DFT results

| Crystal | Space group | Case | Method | Surface formation energy [J m⁻²] |
|---|---|---|---|---|
| (1 0 0)-oriented Al2In3AsSb4 surface | C2 | 9.9 Å slab | r²SCAN | 0.72 |